First-principles data

Within LDA on r2SCAN+rVV10 geometries, a free-standing (100) film of 2 cation layers cut from brookite (Pbca) TiO2 (indexed on a 9.2 × 5.4 × 5.1 Å cell, bare) (remark: not checked against measurements; these methods wrongly put other TiO2 phases below rutile) is found to have a bulk transformation energy from rutile (P42/mnm) to the polymorph from which the slab was cut of -31.7 meV per cation.